DFT results

We ran HSE06 on La on Al's site next to interstitial O in α-Al2O3 in R-3c (charge -1, spin 1/2, about C1 symmetry, nucleus: La with 10 O at 2.16 to 2.97 Å, part of the defect, 2.44 Å from the atom with the most spin) (remark: this charge is never the stable one) and found that its spin-up minus spin-down electron count in the atom's Voronoi cell is 0.004 electrons, its atomic p spin population ρp (PAW sphere) is 0.001 electrons and its atomic f spin population ρf (PAW sphere) is 0.002 electrons.
We ran optB88-vdW//rev-vdW-DF2 on O-precovered Ir(111) (9.7 O per nm²) with adsorbed CH₂OH (in-plane cell area 1.03 nm²) (remark: the same calculation in rev-vdW-DF2 missed its lab check on clean surfaces; the layer rearranges into a higher form than its reference, and a lower one may exist; the search may have missed a lower arrangement of the layer) and found that its formation energy (gas-phase references: CH₄, H₂O, H₂) is 1.21 eV and its adsorption energy penalty vs. the clean surface (positive = weaker binding) is 0.48 eV.
When the (La_{Hf} + La_{Hf}) complex in monoclinic HfO₂ in P2₁/c, No. 14 (charge -1, spin 1/2, about C1 symmetry, nucleus: La with 7 O at 2.20 to 2.54 Å, part of the defect, 2.54 Å from the atom with the most spin) is calculated with r2SCAN on HSE06 geometries (remark: this charge is never the stable one; the isotropic part lacks core polarization), the isotropic hyperfine constant a_iso of ¹³⁹La is 35.6 MHz and the lanthanum-139 axial hyperfine parameter b (with A∥ = a + 2b) is 18.2 MHz.
When an O atom (bonded to 1 Ga and 2 Zn; 3.90 Å from the defect) at interstitial H (charge +1; as a hydroxyl; nearest metals Ga at 2.4 Å, Ga at 2.5 Å, Ga at 2.6 Å, Zn at 2.9 Å and Zn at 3.1 Å) in a-GaZnO (Ga:Zn = 1:1) is calculated with r2SCAN (remark: not checked against measurements; a learned potential made the glass; includes a lasting rearrangement of the glass; without the cell's charged background, about 0.2 eV higher per unit of positive charge; with the core hole its sign may differ), the initial-state O 1s binding energy relative to the average for oxygen in the defect-free film is -0.61 eV and the ΔEB(O 1s, initial state) with respect to the same site in the defect-free cell is -0.07 eV.